Ba3Ca3As4P2 in #155 by HSE06 -> bulk modulus 43 GPa
Pd9Au2Zn in #123, neutral Pd(Au), 24-atom cell, from the pure elements by PBEsol (remark: doubtful) -> formation energy 0.19 eV
V3Ni5 in Pbam, Nb substituting for V (next to 8 Ni and 4 V), 1 in 12 by WC -> density of states within about 0.4 eV of the Fermi level 1.043 states/eV per atom
Nb5W4Al in P4/mmm, (101) surface, 12.7 Å film by r2SCAN+SOC -> work function 3.88 eV
SrLaAgSTe2 in Cmcm by PET-MAD-S 1.6+D3(BJ) (machine-learned potential) -> formation energy -1.67 eV per atom
BaMg2LaCo in #123, neutral La(Mg), 30-atom cell by vdW-DF-cx -> density of states within about 0.4 eV of the Fermi level 0.771 states/eV per atom
Ta2Ru3In in #123, neutral In(Ru) (next to 6 Ru and 8 Ta), 24-atom cell, from the pure elements by PET-OMAD-S (machine-learned potential) -> formation energy 2.66 eV
(0001)-oriented Fr3As surface in #194, 5.7 Å film by HISS -> ionization potential 1.89 eV
InSnTe, Ga(Sn) in a sheet, 1 in 8 by r2SCAN -> lattice constant a 4.410 Å, height between the outermost atoms 9.333 Å, mean distance from the doped site to its 4 nearest neighbours 2.638 Å, change in area per atom -2.881 %
TaV2Ga in #123, Pb(Ga), 1 in 8 by HSE06 -> substitution energy 1.71 eV
RbAlS2 in #40 by LDA (remark: doubtful: it includes the strain energy of another functional's geometry) -> formation energy -1.35 eV per atom
Sn2SiGe3 in #1, P(Ge) (site 3 of 6), 1 in 12 by PBEsol (remark: doubtful) -> substitution energy 0.04 eV
Sc3Ga in Pm-3m, (111) surface, 10.0 Å film by HSE12s -> theoretical band gap 0.00 eV
Mg2ZrTiN4 in P2/m, Si substituting for N (next to 3 Mg, 1 Ti and 2 Zr), 1 in 16 by LDA -> theoretical widest gap near the Fermi level 0.282 eV, theoretical gap between filled and empty levels 0.000 eV
Sc2Rh6B in #225, neutral Rh(Sc), 36-atom cell, from the pure elements by r2SCAN (remark: doubtful) -> formation energy 3.77 eV
(11-20)-oriented MgZr2N surface in #160, 6.5 Å film by PBEsol -> density of states within about 0.2 eV of the Fermi level 0.894 states/eV per atom
(10-10)-oriented ZrMoN2 surface in #157, 6.0 Å film by r2SCAN -> surface energy 3.11 J/m²
Ti2SbS in R3m, neutral Sb vacancy, 52-atom cell by LDA -> density of states within about 0.4 eV of the Fermi level 0.725 states/eV per atom
Pd4Ni5 in #139, neutral V(Ni) (next to 8 Ni and 4 Pd), 27-atom cell by PBEsol -> mean outward shift of the defect site's first shell of neighbours -0.042 Å, largest shift of a host atom 0.289 Å
(11-20)-oriented Pt2AuZn7 surface in #156, 6.4 Å film by r2SCAN (remark: doubtful) -> density of states within about 0.2 eV of the Fermi level 0.388 states/eV per atom
Na4Zn2FeCuF12 in #8 by r2SCAN -> net magnetic moment 0.25 μB per atom
MnIr3 in Pm-3m by LDA -> density of states within about 0.2 eV of the Fermi level 0.974 states/eV per atom, mean Fermi velocity 4.272 10⁵ m/s, spin polarisation near the Fermi level 37.35 %, largest spin moment on one atom 2.148 μB
MgHg2Se2S in #1 by r2SCAN -> mean electron effective mass 0.06 electron masses
(110)-oriented TiAgAl2 surface in #99, 8.4 Å film by HSE06 -> work function 4.05 eV